Simulation summary

Compound; Space group; Case; Method; CBM depth below vacuum [eV]
ordered AlAs0.25Sb0.75; R3m, #160; (11-20) surface plane, d_slab = 10.7 Å; PBE+D3(BJ); 4.31